Calculated properties

formula	space group	case	theory	remark	substitutional energy [eV]
hexagonal LaZnIn	#186	Cd substituting for Zn (Cd(Zn)), substituted fraction x = 1/8	MS0	doubtful: it includes the strain energy of another functional's geometry	-0.1
monoclinic RuRh2Co2Al5	#8	Fe substituting for Al (Fe(Al)) (next to 6 Al, 3 Co, 4 Rh and 1 Ru), substituted fraction x = 1/15	MACE-MPA-0 (machine-learned potential)	-	1.7